Q: What does DFT (r2SCAN) give for one extra Cd atom in WSi₂ (I4/mmm, tetragonal) (having replaced one Si by kick-out, that Si pushed off its site)?
A: The Cd site moment, m(Cd) is 0 μB, the Ω_rel is 26.7 Å³, the shortest Cd-Si interatomic distance is 2.51 Å and the shortest Cd-W interatomic distance is 2.70 Å.

Q: What does hybrid DFT (HSE06) give for a V_As–H pair near the Al₂O₃/In₀.₅Ga₀.₅As(001) heterointerface, cation-terminated substrate (distance into In₀.₅Ga₀.₅As from interface 1: 7.9 Å (upper cation-terminated (001) face of In₀.₅Ga₀.₅As, Al₂O₃ overlayer)) (remark: one site in one model; this method missed its lab check)?
A: The isotropic HFCC (115In) of the atom with the largest spin population, charge state +1 is 878.0 MHz.

Task: estimate the DFT (r2SCAN) result for an isolated 1.06 nm thick (01-12) slab of Pt₂Al₃ (P-3m1, trigonal) (15-atomic-layer-thick film) (remark: this method missed its lab check on elements' work functions).
Answer: work function Φ 4.71 eV

Task: estimate the DD-r²SCAN result for Ge replacing Si adjacent to C replacing Si (Ge_Si–C_Si) in beta-Si₃N₄ (P6₃/m, hexagonal) (total magnetic moment 1 μB for q = +1 and 0 μB for q = 0, metastable configuration at q = 0) (remark: one vibration describes it poorly; such values missed their lab check).
Answer: effective phonon energy ħΩ in charge state +1, along the +1/0 configuration coordinate 43 meV, Huang–Rhys S of the final charge state 0 after a vertical transition at the geometry of charge state +1 20, effective phonon energy ħΩ in charge state 0, along the +1/0 configuration coordinate 70 meV and emission FWHM at 0 K for electron capture in charge state +1 0.43 eV

Q: What does ωB97M-V/C-PCM//B3LYP-D4 give for the aqueous reaction H2O2 + SiF2(OH)(NHSiH3) → SiH3(NH2) + SiF2(OH)(OOH) (undissociated molecules at 1 mol/L in pure water, no explicit solvent) (remark: checked against only a few measurements)?
A: The ΔG at 25 °C is -2.5 kJ mol⁻¹.

Task: estimate the r²SCAN+rVV10 result for a loss peak (mostly the O-H stretch of OH bonded to Si) in the infrared difference spectrum (after less before, reacting groups only, field normal to the surface, 20 cm-1 line width) of the step O-H* + O-MoO2Cl* → (O)2MoO2* + HCl (earlier: MoO2Cl2 binds at O-H and loses Cl as HCl) on (2×1)-reconstructed Si(100) surface with each dimer capped by one OH and one H and all OH on the same side of the row (in-plane cell area of 1.2 nm²) (remark: the product may have lower forms).
Answer: harmonic frequency ω 3782 1/cm

Task: estimate the DD-PBE0 on HSE06 geometries result for Lu on Hf's site next to Ti on Hf's site in monoclinic HfO2 (P21/c) (charge 0, spin 1/2, about C1 symmetry, nucleus: O with 3 Hf at 2.04 to 2.18 Å, 2.74 Å from the atom with the most spin).
Answer: ¹⁷O A_iso -8.11 MHz, electron–nuclear dipolar coupling constant T for ¹⁷O (A∥ = A_iso + 2T) -7.93 MHz, quadrupolar coupling constant χ of oxygen-17 -1.39 MHz and Voronoi spin population of the atom 0.045 electrons

Q: What does B3LYP-D4/C-PCM give for the third intermediate in the aqueous cleavage of the B-O bond of B(OH)2-OSi(OH)3 (a cluster model of borosilicate glass) by water (2 further explicit waters, in pure water, associative path; at this point: adduct)?
A: The B–O(leaving group) distance is 1.539 Å.

Task: estimate the rev-vdW-DF2//r²SCAN+rVV10 result for rearranged bare monoclinic ZrO₂(001) after replacement of 2.8 O/nm² with 2 F each (surface area of 1.07 nm² per cell).
Answer: shift of the vacuum level from the unmodified surface, relative to the potential deep in the slab 0.04 eV

Task: estimate the HISS result for Rh replacing Hf (Rh_Hf) in HfZrO₄ (Pc, monoclinic) (total magnetic moment 1 μB for q = -4 and 0 μB for q = -5, metastable configuration at q = -4) (remark: it has rearranged away from the named sites; one charge is never the lowest (negative U)).
Answer: mass-weighted displacement ΔQ between charge states -4 and -5 3.37 amu^½ Å and largest atomic displacement between the -4 and -5 charge states 0.26 Å

Task: estimate the RPBE//rev-vdW-DF2 result for the reaction Ni(tmeda)(CH3)Cl* → Ni(tmeda)Cl* + CH3* on Al-terminated NiAl(100) (tmeda: tetramethylethylenediamine) (remark: this method puts whole depositions too far uphill; a bond is so stretched that an adsorbate may be little more than its pieces).
Answer: energy change of the surface reaction, each species adsorbed on its own -1.07 eV

Q: What does r²SCAN+rVV10 give for an MFM capacitor at V = 0 (film: Pca21 ZrO₂ (001), both electrodes: W (110)) (8 cation planes thick, bcc W strained to fit the film, abrupt single-domain model, polarization counted from cubic fluorite, with 1/2 H added for each outermost cation at its top interface, polarized away from the top interface) (remark: not checked against measurements)?
A: The P_⊥ (E = 0, mid-film structure, vs. cubic fluorite) is 57.4 μC cm⁻², the dielectric displacement at the film centre is 58.4 μC cm⁻², the mid-film strain along the film normal, referenced to bulk with identical in-plane lattice constants is -0.2 % and the avg. out-of-plane polar cation–anion offset (bulk) is 0.29 Å.

Task: estimate the LAK on r²SCAN geometries result for an O atom (bonded to 3 In and 1 Ga; 2.84 Å from the defect) at an O vacancy (charge +2; the missing O was bonded to 3 In; nearest metals In at 2.5 Å, In at 2.6 Å, In at 2.9 Å, Ga at 3.1 Å and In at 3.2 Å) in amorphous In-Ga mixed oxide with a molar In-to-Ga ratio of 3:1 (remark: such values missed their lab check; a learned potential made the glass; includes a lasting rearrangement of the glass).
Answer: ¹⁷O QCC (C_Q) -1.87 MHz

Q: What does HSE06 ΔSCF on r²SCAN geometries give for a Ga atom (with a share of the trapped electrons; neighbours O at 1.85, 1.90 and 1.92 Å; nearest metal Ga at 2.45 Å; 1.62 Å from the defect) at an O vacancy with one H 2.1 Å away (charge -1; as H on metal; the missing O was bonded to 3 Ga; the metals nearest to the vacant site are Ga at 1.5 Å, Ga at 1.6 Å, Ga at 2.1 Å, Ga at 3.2 Å and Zn at 3.3 Å) in amorphous Ga-Zn mixed oxide with a molar Ga-to-Zn ratio of 5:1 (remark: not checked against measurements; a learned potential made the glass; metals trap two of the electrons; without the cell's charged background, about 0.2 eV higher per unit of positive charge)?
A: The XPS chemical shift ΔE_b of the Ga 2p level relative to its mean in the defect-free film is -0.43 eV.

Q: What does hybrid DFT (HSE06) give for Mo replacing In adjacent to Mg replacing In (Mo_In–Mg_In) in c-In₂O₃ (most stable geometry for each charge state) (remark: not checked against measurements)?
A: The lowest principal value of the defect elastic dipole, q = +2, Fermi energy at the valence-band maximum (expansion positive) is -6.7 eV, the second-largest principal value of the elastic dipole tensor P_ij at q = +2 with the Fermi level at the valence band edge (positive sign for expansion) is -6.1 eV and the most positive principal value of the elastic dipole tensor for charge state +2, Fermi level pinned at the VBM (positive for an expansive defect) is -5.4 eV.

Task: estimate the RPBE-D3//r²SCAN+rVV10 result for HBr adsorbed on AlN(10-10), with one NH2 on each top Al and one H on each top N (coverage 1.08 per nm², intact) (remark: not checked against measurements; at best metastable, as a reacted form is lower in r2SCAN+rVV10).
Answer: energy of adsorption, negative when adsorption is favorable -0.25 eV

Q: What does r²SCAN+rVV10 give for the etch step (*Ge)2(*GeH)Ge(OH) + H2O(g) + H2O(g) → (*Ge)2Ge(OH)2 + *GeH2 + H2O(g) (H2O breaking the Ge-Ge dimer bond, with a second H2O as the proton's relay) on Ge(100)-(2×1), with one OH and one H on each dimer, and every OH on the same side of the row (at the Ge that starts bonded to O at 1.80, Ge at 2.44, Ge at 2.45 and Ge at 2.51 Å, whose 2.51 Å bond breaks, 1.28 nm² cell) (remark: this method missed its lab check on barriers; a higher saddle may lie on the way; the saddle covers only part of the step)?
A: The activation energy E_a with respect to the adsorbed reactant state is 1.34 eV, the ΔE‡ measured from the separated reactants is -0.09 eV and the reverse barrier from the adsorbed products is 0.71 eV.

Q: What does RPBE on r²SCAN+rVV10 geometries give for the Pt(111)/w-Al₀.₆₇Sc₀.₃₃N(0001)/Pt(111) capacitor in short circuit (8 cation planes thick, ordered alloy with zigzag chains of the rarer cation, fcc Pt strained to fit the film, abrupt single-domain model, with Ta in place of the metal of the electrode's first plane at its top interface) (remark: not checked against measurements; an electrode reconstructed)?
A: The difference in average electron barrier height of the two interfaces (polarization up minus down) is 0.28 eV and the net energy change on reversing the polarization from down to up is 2.24 J m-2.

Q: What does DFT (r2SCAN) give for an H atom (neighbours Ga at 1.62 Å (which has 3 O), Zn at 1.90 Å (3 O); nearest O at 2.74 and 2.78 Å) at an O vacancy holding two H (charge +2; as one H on metal and a hydroxyl; the missing O was bonded to 2 Ga and 1 Zn; nearest metals Ga at 1.7 Å, Zn at 2.0 Å, Ga at 2.9 Å, Zn at 3.0 Å and Ga at 3.3 Å) in amorphous Ga-Zn mixed oxide with a molar Ga-to-Zn ratio of 1:5 (remark: such values missed their lab check, which had only other elements; a learned potential made the glass)?
A: The ²H quadrupole coupling constant C_Q is 0.062 MHz and the quadrupolar asymmetry parameter η_Q is 0.32.

Q: What does PBEsol ΔSCF on r²SCAN+rVV10 geometries give for a Cl atom (bonded to Ta; 2.4 Å above the adsorbate-free surface's top heavy atom; one of 2 alike) of intact adsorbed TaCl5 on bare anatase-phase TiO₂ (101) substrate (adsorbed at a surface density of 0.86 × 10¹⁴ per cm²) (remark: not checked against measurements)?
A: The Cl 2p3/2 core-level shift vs. the mean of the 5 Cl atoms bonded to Ta in gas-phase TaCl₅ is -1.79 eV.

Q: What does DFT (r2SCAN) give for an O atom (bonded to 2 In and 2 Zn at 1.92 to 2.40 Å) in amorphous In-Zn mixed oxide with a molar In-to-Zn ratio of 1:2 (defect-free quenched configuration #4) (remark: such values missed their lab check; a learned potential made the glass)?
A: The ¹⁷O QCC (C_Q) is -2.21 MHz and the quadrupolar asymmetry parameter η_Q is 0.49.

Task: estimate the binary-encounter-Bethe (BEB) theory on G0W0 levels//ωB97X-D3(BJ) result for gaseous MnH(CO)4 (name: tetracarbonylhydridomanganese) (remark: not checked against measurements).
Answer: electron-impact total ionization cross section (TICS) at 10 eV 0.259 Å², electron-impact total ionization cross section (TICS) at 12 eV 0.825 Å², electron-impact total ionization cross section (TICS) at 15 eV 1.69 Å², electron-impact total ionization cross section (TICS) at 20 eV 4.39 Å², electron-impact total ionization cross section (TICS) at 30 eV 9.41 Å² and electron-impact total ionization cross section (TICS) at 50 eV 14.2 Å²

Q: What does harmonic transition-state theory on optB88-vdW//rev-vdW-DF2 give for the reaction Si2Cl6* → 2 SiCl3* on Si-terminated Mo3Si(110) precovered with 3.0 CO per nm² (1.35 nm² cell) (remark: the same calculation in rev-vdW-DF2 missed its lab check on clean surfaces' barriers; DFT didn't follow the whole path; may be too fast, as any rise to the separated fragments isn't counted)?
A: The log10 of the rate constant of the forward reaction in s⁻¹ at 200 °C is 6.3, the log10 of the rate constant of the forward reaction in s⁻¹ at 300 °C is 7.3 and the log10 of the rate constant of the forward reaction in s⁻¹ at 400 °C is 8.1.

Task: estimate the HSE06 on r²SCAN geometries result for an In atom (bonded to 5 O; 3.76 Å from the defect) at an O vacancy holding two H (charge +2; as one H on metal and a hydroxyl; the missing O was bonded to 4 In; nearest metals In at 1.9 Å, In at 2.4 Å, In at 2.5 Å, In at 2.9 Å and Zn at 3.5 Å) in amorphous In-Zn mixed oxide with a molar In-to-Zn ratio of 2:1 (remark: such values missed their lab check, which had only other elements; a learned potential made the glass).
Answer: ¹¹⁵In C_Q 311 MHz

Q: What does DFT (r2SCAN) give for an O atom (bonded to 2 Ga and 1 Zn; to 2 Ga and 2 Zn without the defect; 2.97 Å from the defect) at interstitial H (charge -1; as a hydroxyl; nearest metals Zn at 2.5 Å, Zn at 2.6 Å, Ga at 2.7 Å, Zn at 2.7 Å and Ga at 2.7 Å) in amorphous Ga-Zn oxide (Ga:Zn = 1:2) (remark: such values missed their lab check; a learned potential made the glass; metals trap two of the electrons, and in HSE06 such forms are almost never as stable as charge +1; includes a lasting rearrangement of the glass)?
A: The ¹⁷O QCC (C_Q) is 4.03 MHz and the quadrupolar asymmetry parameter η_Q is 0.75.

Q: What does r²SCAN+rVV10//rev-vdW-DF2 give for the elementary step CH₂* → CH* + H* at the Si/Ti-terminated (0001) surface of Ti₅Si₃ (remark: the same calculation in rev-vdW-DF2 missed its lab check; run without spin, with rev-vdW-DF2's change with spin added; the program warned about an electronic state)?
A: The E_a from the adsorbed reactant is 0.53 eV.

Task: estimate the hybrid DFT (HSE06) result for Al on Sn's site next to Ta on Sn's site in rutile SnO2 (P42/mnm) (charge +1, spin 1/2, about Cs symmetry, nucleus: Al with 6 O at 1.91 to 2.11 Å, part of the defect, 2.03 Å from the atom with the most spin) (remark: the isotropic part lacks core polarization).
Answer: ²⁷Al Fermi contact coupling A_iso -16.8 MHz and ²⁷Al dipolar hyperfine coupling b (A_∥ = a_iso + 2b) 0.97 MHz

Task: estimate the HSE06 ΔSCF on r²SCAN geometries result for O replacing C adjacent to Ga replacing Si (O_C–Ga_Si) in 4H-SiC (4H polytype, charge +1, on the Si site with 4 C at 1.89 to 1.90 Å and the C site with 4 Si at 1.88 to 1.90 Å, atom: C with 3 Si at 1.85 to 1.88 Å and 1 Ga at 1.94 Å, 1.9 Å from the defect) (remark: such values missed their lab check).
Answer: C 1s binding energy shift with respect to the corresponding site in the pristine bulk 0.04 eV and C 1s core-level binding energy shift relative to the average over C sites in the perfect crystal 0.07 eV

Task: estimate the r²SCAN+rVV10 result for one HF molecule on suspended monolayer h-BN containing an 16-atom pore of four rings fused as in pyrene, edged by 10 atoms each terminated with one H (at the saddle point for crossing the sheet, with one of the relaxed defect's two inequivalent sides defined as upper).
Answer: height of its centre of mass above the sheet's mid-plane -0.50 Å, lateral center-of-mass offset from the defect center 1.49 Å, acute angle between the line from the molecule's F to its H and the sheet's normal 65 degrees, q_Bader(molecule) -0.01 e, shortest distance from the molecule's H to the sheet's H 2.09 Å and shortest F(molecule)–H(sheet) distance 2.35 Å

Q: What does LAK on r²SCAN geometries give for an O atom (bonded to 2 In and 1 Ga; to 2 In, 1 Ga and 1 Zn without the defect; 3.07 Å from the defect) at an O vacancy (charge +2; the missing O was bonded to 2 Ga and 1 Zn; nearest metals Zn at 2.0 Å, Ga at 2.4 Å, Ga at 3.0 Å, Zn at 3.5 Å and In at 3.6 Å) in amorphous In-Ga-Zn-O (In:Ga:Zn = 1:4:1) (remark: such values missed their lab check; a learned potential made the glass)?
A: The ¹⁷O QCC (C_Q) is 3.78 MHz.

Q: What does BEEF-vdW on rev-vdW-DF2 geometries give for an ordered monolayer of the carboxylic acid C19H38O2 (R-COOH → RCOO* + ½ H2, R = octadecyl) on clean θ-TaN(0001) (Ta-terminated) (grafting density 4.48 molecules/nm², 1 per simulation cell) (remark: not checked against measurements; the uncoated surface has a lower, rebuilt form; a carboxylate has bent over, and binds through its carbon too)?
A: The monolayer formation energy per molecule from the uncoated substrate and the vapor (negative values favorable) is -3.61 eV.

Q: What does HSE06+D3(BJ)//r²SCAN+rVV10 give for a single Zn adatom on α-cristobalite SiO2(101) with 2.4 OSiMe3 and 2.4 OH per nm² (unreacted with the surface) (remark: the same calculation in r2SCAN+rVV10 missed its lab check; an atom lies within the surface)?
A: The −E_ads, relative to the free atom (positive for stable adsorption) is 0.39 eV.